DFT results

Crystal, Space group, Case, Functional, Formation energy with Fermi level at valence band top (charge +1) [eV], Formation energy with Fermi level at valence band top (charge 0) [eV], Formation energy with Fermi level at valence band top (charge -1) [eV]
Li3SbO4, P2/c, "fluorine-on-oxygen substitution (FO), site 4g at 0.26 0.14 0.02, in the growth that favours it most", r2SCAN with HSE06 band edges, -2.32, 1.89, 5.59